Calculated properties

W3Ge in C2/m, no spin by r²SCAN -> density 16.51 g/cc, E_coh 6.81 eV per atom, density of states at the Fermi level 0.498 per eV per atom